formula; space group; case; functional; remark; result
InGaZnO4; P2/m; N on O's site next to N on O's site, an ordered alloy; hybrid DFT (HSE06); N_O–N_O(+3) may not be converged; "(3+/2+) thermodynamic transition level above the valence band edge 1.86 eV; (3+/2+) thermodynamic transition level below the conduction band edge 1.12 eV"
Li5La5Si4N12; P-4b2; C substitutional on N (C_N), Wyckoff position 4g (0.21, 0.71, 0); hybrid DFT (HSE06); -; "(+/0) thermodynamic transition level above the valence band edge 0.84 eV; (+/0) thermodynamic transition level below the conduction band edge 2.70 eV; (0/-) thermodynamic transition level above the valence band edge 1.38 eV; (0/-) thermodynamic transition level below the conduction band edge 2.15 eV"
Ca4SiN4; P21/c; Al substitutional on Si (Al_Si); hybrid DFT (HSE06); -; "(2+/+) thermodynamic transition level above the valence band edge 0.36 eV; (2+/+) thermodynamic transition level below the conduction band edge 2.10 eV; (+/0) thermodynamic transition level above the valence band edge 0.40 eV; (+/0) thermodynamic transition level below the conduction band edge 2.06 eV; (0/-) thermodynamic transition level above the valence band edge 0.59 eV; (0/-) thermodynamic transition level below the conduction band edge 1.88 eV"
2H delafossite silver aluminate; -; Si substitutional on Al (Si_Al); r2SCAN with HSE06 band edges; further charges may be stable; "(+/0) thermodynamic transition level above the valence band edge 2.77 eV; (+/0) thermodynamic transition level below the conduction band edge 0.07 eV"
HfZrO4; Pc; Sc on Hf's site next to Y on Zr's site, an ordered alloy; DFT (r2SCAN); "the host may rearrange around Sc_Hf–Y_Zr(+2); the host may rearrange around Sc_Hf–Y_Zr(+1)"; (2+/+) thermodynamic transition level above the valence band edge -0.16 eV
ordered Ba0.5Sr0.5ZnOSe; P3m1; F substitutional on O (F_O), 1c position, (x, y, z) = (2/3, 1/3, 0.45); DD-RSH-CAM; further charges may be stable; "(+/-) thermodynamic transition level above the valence band edge 3.89 eV; (+/-) thermodynamic transition level below the conduction band edge 0.13 eV"
ordered RbZnAs0.5P0.5; P-6m2; Cr substitutional on Zn (Cr_Zn), 1c position, (x, y, z) = (1/3, 2/3, 0); r2SCAN+rVV10 with HSE06 band edges; further charges may be stable; "(0/-) thermodynamic transition level above the valence band edge 1.01 eV; (0/-) thermodynamic transition level below the conduction band edge 0.17 eV"
geikielite (magnesium titanate); R-3; Nb substitutional on Ti (Nb_Ti); DD-RSH-CAM; -; "(+/0) thermodynamic transition level above the valence band edge 5.20 eV; (+/0) thermodynamic transition level below the conduction band edge 1.57 eV; (0/-) thermodynamic transition level above the valence band edge 5.78 eV; (0/-) thermodynamic transition level below the conduction band edge 0.99 eV"
palladium iodate; Pbca; native O interstitial (O_i); r2SCAN+rVV10 with HSE06 band edges; -; "(2+/+) thermodynamic transition level above the valence band edge 0.41 eV; (2+/+) thermodynamic transition level below the conduction band edge 2.44 eV; (+/0) thermodynamic transition level above the valence band edge 0.81 eV; (+/0) thermodynamic transition level below the conduction band edge 2.04 eV; (0/-) thermodynamic transition level above the valence band edge 1.62 eV; (0/-) thermodynamic transition level below the conduction band edge 1.24 eV"
indium antimonate; P21/c; native In interstitial (In_i); r2SCAN with HSE06 band edges; further charges may be stable; "(3+/2+) thermodynamic transition level above the valence band edge 2.53 eV; (3+/2+) thermodynamic transition level below the conduction band edge 0.21 eV; (2+/+) thermodynamic transition level above the valence band edge 2.64 eV; (2+/+) thermodynamic transition level below the conduction band edge 0.10 eV; (+/0) thermodynamic transition level above the valence band edge 2.71 eV; (+/0) thermodynamic transition level below the conduction band edge 0.02 eV"
CdAl4As4Se; R3m; antisite Se on the As sublattice (Se_As), crystallographic site 3a located at 0, 0, 0.05; hybrid DFT (HSE06); -; "(+/0) thermodynamic transition level above the valence band edge 2.19 eV; (+/0) thermodynamic transition level below the conduction band edge 0.04 eV"
Be2PN3; Cmc21; interstitial H; hybrid DFT (HSE06); -; "(+/-) thermodynamic transition level above the valence band edge 4.01 eV; (+/-) thermodynamic transition level below the conduction band edge 2.32 eV"
Ba2CaAl2P4; C2/m; K substitutional on Ba (K_Ba); r2SCAN+rVV10 with HSE06 band edges; -; "(0/-) thermodynamic transition level above the valence band edge 0.04 eV; (0/-) thermodynamic transition level below the conduction band edge 0.97 eV"
Nb2Pd3Se8; Pbam; Mo substitutional on Nb (Mo_Nb); hybrid DFT (HSE06); further charges may be stable; "(+/0) thermodynamic transition level above the valence band edge 0.61 eV; (+/0) thermodynamic transition level below the conduction band edge 0.39 eV"
Ag2AlBSe4; I-4; Si on B's site; r2SCAN with HSE06 band edges; -; "(+/-) thermodynamic transition level above the valence band edge 1.94 eV; (+/-) thermodynamic transition level below the conduction band edge 0.43 eV"
β-Ga2O3; C2/m; Be on Ga's site next to Mg on Ga's site; DFT (r2SCAN); -; "(0/-) thermodynamic transition level above the valence band edge 0.31 eV; (-/2-) thermodynamic transition level above the valence band edge 0.90 eV"